DFT results

| compound | symmetry | theory | enthalpy of formation [eV atom⁻¹] |
|---|---|---|---|
| FeCoPt | Imm2, No. 44 | DFT (PBE) | -0.10 |